Computed values

W substituting for Nb (site 4 of 4) in Ta2Nb4C3 in Cm (1 in 12) was studied in MS0 (remark: doubtful: it includes the strain energy of another functional's geometry), where its substitutional energy equals 0.72 eV.

Within MS0, a Sn substitutional on Pb (SnPb) in MgPbBr4 (magnesium lead bromide) in P2/m, monoclinic (site fraction 1/4) (remark: doubtful: it includes the strain energy of another functional's geometry) is found to have a substitutional energy of 0.51 eV.

Within PBEsol, a Re substitutional on Mn (ReMn) in intermetallic Ti2MnPd9 in P4/mmm, tetragonal (site fraction 1/4) is found to have a substitutional energy of 1.28 eV.

A Cu substitutional on Mn (CuMn) in θ-manganese mononitride (site fraction 1/16) was studied in BEEF-vdW (remark: doubtful: it includes the strain energy of another functional's geometry), where its substitutional energy equals 2.06 eV.

Within r2SCAN+rVV10, a Te substitutional on Ge (TeGe) in chalcopyrite zinc germanium phosphide (site fraction 1/8) is found to have a substitutional energy of 3.01 eV.

Within r²SCAN, a Pb substitutional on In (PbIn) (next to 3 Pd, 2 Pt and 6 Ti) in intermetallic Ti2PtPdIn2 in P-6m2, hexagonal (site fraction 1/12) (remark: doubtful) is found to have a substitutional energy of 0.78 eV.

Within r²SCAN, a Mg substitutional on Ag (MgAg) (next to 12 Ag) in intermetallic AuAg7 in Fm-3m, cubic (site fraction 1/28) is found to have a substitutional energy of -0.44 eV.

Within r2SCAN+SOC, a La substitutional on Y (LaY) in ZnCuRhY3Mg3 in P3, trigonal (site fraction 1/9) (remark: doubtful: it includes the strain energy of another functional's geometry) is found to have a substitutional energy of 0.17 eV.

A Si substitutional on P (SiP) in Ga6N3P2As in C222, orthorhombic (site fraction 1/4) was studied in MACE-MPA-0 (machine-learned potential), where its substitutional energy equals 1.54 eV.

A Zn substitutional on Al (Zn_Al) (site 2 of 2) in D022 vanadium trialuminide in I4/mmm, tetragonal (site fraction 1/27) was studied in r²SCAN, where its substitutional energy equals 0.41 eV.

A Rh substitutional on Ti (RhTi) in Ti3Se4 (titanium selenide) in P63/m, hexagonal (site fraction 1/12) was studied in vdW-DF2 (remark: doubtful: it includes the strain energy of another functional's geometry), where its substitutional energy equals 2.15 eV.

A Cu substitutional on Ni (CuNi) in K2PdNiH6 (potassium palladium nickel hydride) in P-3m1, trigonal (site fraction 1/6) was studied in r²SCAN, where its substitutional energy equals 0.93 eV.

A Sb substitutional on Ta (SbTa) in tantalum disilicide (TaSi2) in P3212, trigonal (site fraction 1/9) was studied in r²SCAN, where its substitutional energy equals 6.06 eV.

A P substitutional on Se (PSe) (site 1 of 7) in Cd5Zn2Se7 (cadmium zinc selenide) in Cm, monoclinic (site fraction 1/21) was studied in r²SCAN, where its substitutional energy equals 2.22 eV.

A F substitutional on O (FO) (site 1 of 3) in Ca2Co3O8 (calcium cobalt oxide) in C2/m, monoclinic (site fraction 1/16) was studied in PBEsol, where its substitutional energy equals -0.88 eV.

Within HSE06, an In substitutional on Au (InAu) in BaAuGe (barium gold germanide) in P63/mmc, hexagonal (site fraction 1/8) (remark: doubtful) is found to have a substitutional energy of -0.19 eV.

An Au substitutional on Zn (AuZn) in orthorhombic zinc germanium nitride (site fraction 1/8) was studied in optB88-vdW (remark: doubtful: it includes the strain energy of another functional's geometry), where its substitutional energy equals 4.12 eV.

Within HSE06, Si substituting for Ga in Ti2Ga in I4/mmm (1 in 9) is found to have a substitutional energy of -0.23 eV.

Within WC, Zn substituting for Pd in NbRh2Pd in P4/mmm (1 in 8) (remark: doubtful: it includes the strain energy of another functional's geometry) is found to have a substitutional energy of -0.24 eV.

A Hf substitutional on Pb (HfPb) in lead diselenide (PbSe2) in I4/mcm, tetragonal (site fraction 1/8) was studied in SCAN+rVV10 (remark: doubtful), where its substitutional energy equals -1.09 eV.

Within vdW-DF2, a vanadium substitutional on Mo in Cu2MoSe4 (copper molybdenum selenide) in I-42m, tetragonal (site fraction 1/5) (remark: doubtful: it includes the strain energy of another functional's geometry) is found to have a substitutional energy of -0.46 eV.

Within r²SCAN, a Br substitutional on Cl (BrCl) in CdC4N2H4Cl2 in C2/m, monoclinic (site fraction 1/4) is found to have a substitutional energy of 0.32 eV.

Sb substituting for As (site 2 of 2) in Ca8As5S in I-4 (1 in 10) was studied in r²SCAN, where its substitutional energy equals 0.60 eV.

Within HSE06, Pd substituting for Nb in A15 Nb3Si in Pm-3n (1 in 24) is found to have a substitutional energy of -0.98 eV.

Within LDA, Cl substituting for O in MgHOF in Pnma (1 in 8) (remark: doubtful: it includes the strain energy of another functional's geometry) is found to have a substitutional energy of 6.43 eV.

Within PET-OMat-S (machine-learned potential), a Pb substitutional on Ge (PbGe) in Mg3PtAl3Ge2 (magnesium platinum aluminum germanide) in P-62m, hexagonal (site fraction 1/6) is found to have a substitutional energy of 1.09 eV.

Within PBEsol, Se substituting for Te (site 7 of 7) in MgHg6Te7 in Cm (1 in 21) is found to have a substitutional energy of -0.06 eV.

A Fe substitutional on Ni (FeNi) in nickel cobalt sulfide (NiCo2S4) in I41/amd, tetragonal (site fraction 1/4) was studied in MS0 (remark: doubtful: it includes the strain energy of another functional's geometry), where its substitutional energy equals 0.44 eV.

Ga substituting for In (site 3 of 3) in Sc3In5 in Cmmm (1 in 20) was studied in LDA (remark: doubtful: it includes the strain energy of another functional's geometry), where its substitutional energy equals -0.02 eV.

A Sb substitutional on Se (SbSe) (site 2 of 4) in AgBSe2 in P1, triclinic (site fraction 1/16) was studied in HSE06 (remark: doubtful: it includes the strain energy of another functional's geometry), where its substitutional energy equals 2.53 eV.

A Hg substitutional on Ga (HgGa) (site 2 of 2) in β-gallium(III) selenide in Cc, monoclinic (site fraction 1/20) was studied in SevenNet-l3i5 (machine-learned potential), where its substitutional energy equals 1.39 eV.

Ba substituting for Nb in rock-salt NbC in Fm-3m (1 in 16) was studied in r²SCAN (remark: doubtful: two programs disagree under PBEsol), where its substitutional energy equals 8.49 eV.